DFT results

We ran GGA-PBEsol on Ga4N3As (P3m1) and found that its resistivity from phonons at 300 K (in the basal plane) is 40.80 μΩ cm, its resistivity from phonons at 300 K (along c) is 85.33 μΩ cm, its electron-phonon coupling constant λ is 0.379 and its electrons' mean free path at 300 K is 10.87 nm.